Computed values

At the AM05+U level, beta-zinc pyrovanadate (C2/m) shows an average electron effective mass of 1.37 m0.

According to DFT-PBEsol, Cd₂WMoO₈ (P2) (uniaxial [001] strain of +2.4%, laterally clamped) (remark: doubtful: the k-points may have missed a band edge, or a crossing of bands) has an average electron effective mass of 1.56 m0.

According to DFT-PBE, TiSO₅ (Pnma) (+3% shear deformation between [100] and [001]) (remark: doubtful) has an average electron effective mass of 1.14 m0.

At the rev-vdW-DF2 level, geikielite (MgTiO3) (R-3) (remark: doubtful) shows an average electron effective mass of 3.76 m0.